DFT results

LDA gives AgInTeS (space group I2_12_12_1) (remark: doubtful: it includes the strain energy of another functional's geometry) an excess enthalpy over a mechanical mixture of I-42d AgInTe2 and I-42d AgInS2 of 32.77 meV/atom.